DFT results

In-Ga-Zn oxide (amorphous, 1:1:2 metal atomic ratio), Zn atom (neighbours O at 1.94, 1.99 and 2.04 Å; H at 1.64 Å; nearest metal Zn at 2.70 Å; 1.64 Å from the defect) at an O vacancy with one H 2.1 Å away (charge -1; as H on metal; the missing O was bonded to 2 Ga and 1 Zn; the metals nearest to the vacant site are Ga at 1.4 Å, Ga at 1.4 Å, Zn at 2.1 Å, In at 3.1 Å and Zn at 3.1 Å) by r2SCAN ΔSCF (remark: not checked against measurements; a learned potential made the glass; metals trap two of the electrons, and in HSE06 such forms are almost never as stable as charge +1; without the cell's charged background, about 0.2 eV higher per unit of positive charge) → core-electron binding energy shift ΔCEBE of Zn 2p from the Zn mean in the defect-free film -0.18 eV
amorphous InGaZnO4 cooled from the melt at 270 K/ps, In atom (neighbours O at 2.06, 2.12, 2.15 and 2.16 Å; nearest metal Zn at 2.82 Å; 2.1 Å from the defect) at an O vacancy with one H 3.0 Å away (charge 0; as H on metal; the missing O was bonded to 1 In, 1 Ga and 1 Zn; the metals nearest to the vacant site are Zn at 1.7 Å, In at 2.1 Å, Ga at 2.5 Å, Zn at 3.2 Å and Zn at 3.5 Å) by LAK on r2SCAN geometries (remark: not checked against measurements; a learned potential made the glass; the isotropic part lacks core polarization; this form is never the stable one in HSE06) → ¹¹⁵In hyperfine tensor average (Axx + Ayy + Azz)/3 999 MHz, smallest-magnitude principal value of the ¹¹⁵In hyperfine tensor 930 MHz, principal hyperfine parameter Aii of ¹¹⁵In (second largest in magnitude) 943 MHz, ¹¹⁵In hyperfine interaction along the principal axis of strongest coupling 1124 MHz